[r2SCAN+rVV10] threefold-coordinated As atom (two Ga neighbors, one Al neighbor, one dangling bond) near the Al2O3/As-terminated GaAs(001) interface, 1.0 Å into the GaAs from interface 2, the lower As-terminated (001) face of GaAs against Al2O3, total charge 0, reaction: As• + NH3 → As-NH2 + H (remark: one path at one site in one model; the released atom ends up bonded, not free; not checked against measurements): forward reaction barrier = 1.37 eV, barrier height for the reverse reaction = 1.45 eV, EFS − EIS = -0.08 eV